one adsorbed Rh atom at an A-type step (square, {100}-like step face) on Rh(111)
functional: DFT (PBEsol)
nearest-neighbour distance to Rh at the foot of the step: 2.51 Å
AIM atomic charge at the step's foot: 0.00 e
absolute value of the Hirshfeld magnetic moment at the step's foot: 0.00 μ_B